amorphous form of InGaZnO$_{4}$, O atom (of a hydroxyl; neighbours In at 2.05 Å (which has 6 O), In at 2.12 Å (6 O); H at 0.978 Å; 0.98 Å from the defect) at interstitial H (charge +1; as a hydroxyl; nearest metals Ga at 2.3 Å, In at 2.5 Å, Zn at 2.5 Å, In at 2.8 Å and In at 3.4 Å), 1 eV broadening, energy scale calibrated to ZnO's measured peak; LAK with a full core hole on r2SCAN geometries (remark: not checked against measurements; a learned potential made the glass; includes a lasting rearrangement of the glass); peak cross-section of the O K-edge absorption (1st of 2 peaks) 0.79 Mb; peak cross-section of the O K-edge absorption (2nd of 2 peaks) 1.19 Mb
a-In–Ga–Zn–O with cation ratio In:Ga:Zn = 2:3:1, O atom (neighbours Ga at 1.83 Å (which has 4 O), Ga at 1.88 Å (4 O), In at 2.12 Å (5 O)), defect-free, quenched sample 7, 1 eV broadening, energy scale calibrated to ZnO's measured peak; LAK with a full core hole on r2SCAN geometries (remark: not checked against measurements; a learned potential made the glass); peak cross-section of the O K-edge absorption (1st of 2 peaks) 1.06 Mb; peak cross-section of the O K-edge absorption (2nd of 2 peaks) 1.39 Mb